DFT results

[DFT (LDA)] α-quartz silica in P3221, no. 154, [11-20], [0001] shear strain component = +3.6%: E(ε) − E(0) = 2.594 meV/atom, shear component of the stress tensor = 1.880 GPa